Calculated properties

According to ωB97M-V//ωB97X-D3(BJ), electron-impact ion-pair formation from gas-phase SiCl₂I₂ giving SiClI₂⁺ and Cl⁻ (remark: not checked against measurements) has a reaction threshold energy from thermochemistry at 0 K of 8.25 eV.

According to r2SCAN meta-GGA, Cᵢ in zinc blende Si₀.₅Ge₀.₅ (space group No. 216) (ordered alloy, lowest-energy configuration for each charge state) (remark: not checked against measurements) has a V_rel (q = 0) of 9.7 Å3, a minimum dE_f/dε over defect orientations for biaxial tensile strain in the (001) plane, charge state 0 of -152 meV/%, a (dE_f/dε_∥)_max over orientations, (001) biaxial strain, tension positive, q = 0 of 106 meV/%, a rate of change of the formation energy with uniaxial-stress tensile strain along [110], q = 0, lowest value over orientations of -73 meV/% and a strain derivative of the defect formation energy for uniaxial stress along [110] (tensile strain positive), charge state 0, maximum over defect orientations of 103 meV/%.

At the r2SCAN + SOC + Boltzmann transport with a constant relaxation time level, orthorhombic Sc₂Pt₃Si₂ (space group No. 55) (r²SCAN geometry, c < a < b setting) (remark: the same calculation in r2SCAN missed its lab check on Hall coefficients for a constant mean free path; the mean Hall coefficient's sign depends on the scattering that is assumed; so anisotropic that a polycrystal's value can lie far from the mean) shows an ordinary Hall coefficient for B ∥ a and ω_cτ ≪ 1 at 295 K (R_H < 0 for electrons) of 21.3 ×10⁻¹⁰ m³/C, a normal Hall coefficient at 295 K (low field along b, negative for n-type conduction) of -8.63 ×10⁻¹⁰ m³/C, a low-field ordinary Hall coefficient R_H at 295 K for B ∥ c of -3.48 ×10⁻¹⁰ m³/C and an ordinary ⟨R_H⟩ (295 K, B → 0, orientation average) of 3.05 ×10⁻¹⁰ m³/C.

At the HSE06 on r2SCAN geometries level, an O atom (bonded to 4 In; 3.58 Å from the defect) at interstitial H (charge -1; as a hydroxyl; nearest metals Ga at 2.3 Å, In at 2.4 Å, Ga at 2.4 Å, Ga at 2.6 Å and In at 3.0 Å) in InGaZnO₄ in the amorphous phase (remark: such values missed their lab check; a learned potential made the glass; metals trap two of the electrons, and in HSE06 such forms are almost never as stable as charge +1; includes a lasting rearrangement of the glass) shows a ¹⁷O quadrupolar coupling constant C_Q of -1.95 MHz.

According to DFT (PBEsol), Si-doped SrTiO₃ perovskite (1 Si replacing Ti per 8 f.u.) (equilibrium R3̄ lattice, pseudocubic axes a, b, c from shortest to longest) (remark: not checked against measurements) has a unit cell parameter a of 3.861 Å, a cell length b of 3.861 Å, a cell parameter along the c axis of 3.861 Å, a volume per f.u. of 57.57 Å3, a mean angle subtended at a shared anion by adjacent octahedral cations of 173.1 deg and a maximum deviation from 90° of the angles between lattice vectors of 0.1 deg.

According to ωB97M-V/SMD//B3LYP-D4, the second transition state in the aqueous cleavage of the Si-N bond of Si(OSiH3)3-NHSiH3 (a cluster model of silicon oxynitride) by HF with H3O⁺ (3 further explicit waters, etchant at 1 mol/L, its parts already together, associative path; at this point: Si-N breaks) has a Wiberg bond index of the Si–N bond to the leaving group of 0.19, an IAO atomic charge at the Si centre of 1.94 e and an IAO charge on the leaving N of -0.97 e.

According to r2SCAN meta-GGA, interstitial O in amorphous In-Ga oxide (In:Ga = 3:1) (charge -2, as an oxide ion, with O bonded to In at 2.13 Å, In at 2.17 Å, In at 2.26 Å, In at 2.38 Å) (remark: a learned potential made the glass) has a highest defect-mode frequency in the harmonic, fixed-host approximation of 482 cm-1 and a net charge on that O (Bader partitioning) of -1.30 e.

At the scalar-relativistic r2SCAN level, the isolated neutral Pd–Cd diatomic system (unrestricted formalism, lowest electronic state obtained) (remark: spin-contaminated, so the true ground state's may differ) shows a N_α − N_β at R = 0.35 Å of 4 and a N_α − N_β at R = 1.1 Å of 2.

According to PBEsol on rescaled r2SCAN geometries, B trapped at a vacancy of Si in WSi2 (space group I4/mmm) (B next to 5 Si and 5 W, including the vacancy's formation, B taken from B2H6 with release of H2, removed Si referred to the pure element) (remark: not checked against measurements; vacancy energies converge slowly with the cell's size in this crystal) has a heat of solution without zero-point correction of 1.60 eV and an energy of solution corrected for zero-point vibrations using r2SCAN frequencies of 1.22 eV.

At the HSE06 on r2SCAN geometries level, an O atom (bonded to 2 Ga and 2 Zn; 3.01 Å from the defect) at interstitial H (charge +1; as a hydroxyl; nearest metals Zn at 2.4 Å, Ga at 2.6 Å, Ga at 2.6 Å, Zn at 2.8 Å and Zn at 2.8 Å) in amorphous Ga-Zn oxide (Ga:Zn = 5:1) (remark: such values missed their lab check; a learned potential made the glass) shows a ¹⁷O quadrupolar coupling constant C_Q of -2.66 MHz.

At the transition-state theory on PBE0-D3(BJ) level, the gas-phase reaction InMe2(iBu) → InHMe2 + Me2C=CH2 (remark: not checked against measurements) shows a decadic logarithm of k∞ in s⁻¹ at a temperature of 200 °C of -2.2, a decadic logarithm of k∞ in s⁻¹ at a temperature of 300 °C of 0.4 and a decadic logarithm of k∞ in s⁻¹ at a temperature of 400 °C of 2.3.

According to PBE0-D3(BJ)/SMD//B3LYP-D4, the aqueous cleavage of the Ta-O bond of TaO(OH)2-OTaO(OH)2 (a cluster model of Ta2O5) by two HF (3 further explicit waters, etchant at 1 mol/L, its parts already together, a path on which the metal first binds the new group) (remark: this method missed its lab check; includes the metal's uptake of water; the metal may hold too few waters; forms with a further bridge, which can be much lower, were left out) has a Gibbs free energy of the reactant complex relative to the separated reactants at 25 °C of -63.1 kJ/mol, a Gibbs free energy of the first transition state (Ta-F bond formation and H transfer) relative to the separated reactants at 25 °C of -43.5 kJ/mol, a free-energy difference at 25 °C (first intermediate, with the bond intact and a non-water entering group attached to the metal, minus separated reactants) of -106.0 kJ/mol, a Gibbs energy at 25 °C of the second transition state, where the tantalum–fluorine bond forms, referenced to infinitely separated reactants of -63.1 kJ/mol, a free energy of intermediate 2, with the bond unbroken and a new non-aqua ligand on the metal centre, relative to the isolated reactants at 25 °C of -72.6 kJ/mol and an IM3 free energy (ΔG) measured from the separate reactants at 25 °C with a new group other than water attached to the metal before bond cleavage of -141.0 kJ/mol.

At the ωB97M-V//ωB97X-D3(BJ) level, the gas-phase dissociation ZnMeI⁺ → ZnMe + I⁺ (remark: not checked against measurements) shows a dissociation energy D_0 of 4.48 eV.

According to HSE06 hybrid DFT, polar orthorhombic (Pca21) Hf0.5Zr0.5O2 with Gd on 3.12% of the cation sites, Ga on 3.12% of the cation sites and compensating vacancies on 1.56% of the O sites (stress-free, one quasi-random Hf15Zr15GdGaO63 cell) (remark: not checked against measurements) has a one third of the trace of the optical dielectric tensor of 4.50.

According to HSE06 ΔSCF, a Si atom (bonded to 4 N at 1.62 to 2.03 Å; 0.0 Å from the defect's centre; 6.4 Å into the amorphous Si3N4 from the interface) at a Si dangling bond (backed by three N) (charge +1; 6.4 Å into the amorphous Si3N4 from the interface) in a stack of SiO₂ over Si₃N₄ (model #2) (remark: atoms' shifts narrowly missed their lab check; one small model of the interface; the frozen core made Si's shifts 12% too large in test molecules) has a change in the same atom's Si 2p binding energy on introducing the defect of 1.76 eV.

According to transition-state theory on optB88-vdW//r2SCAN+rVV10, the reaction HfCp2Cl2 → Hf(C5H5)2Cl* + Cl* (HfCp2Cl2 = dichlorobis(cyclopentadienyl)hafnium) on amorphous HfO2 with 6.7 OH per nm² (1.19 nm² cell, gas at 10 Pa) (remark: r2SCAN+rVV10 missed its lab check on sticking probabilities; a lower path may exist; one patch of a glass that a learned potential made; the product can fall back, so it assumes a further step that takes 1 s) has a log10 of the net turnover frequency in s⁻¹ at 150 °C, neglecting competing reactions of -2.4, a log10 of the net turnover frequency in s⁻¹ at 250 °C, neglecting competing reactions of -2.5, a log10 of the net turnover frequency in s⁻¹ at 350 °C, neglecting competing reactions of -4.3 and a log10 of the net turnover frequency in s⁻¹ at 450 °C, neglecting competing reactions of -5.7.